Computed values

- isolated slab of 6 cation layers cleaved from bulk rutile TiO2 (P42/mnm) along the (100) plane, 2×2 lateral supercell (A = 54 Å²), top and bottom surfaces each carrying 5 H2O: one-shot HSE06 on r²SCAN+rVV10 orbitals and geometries (remark: not checked against measurements; these methods wrongly put other TiO2 phases below rutile) excess energy over bulk rutile (space group P42/mnm) and isolated H2O at 0 K -96.5 meV per cation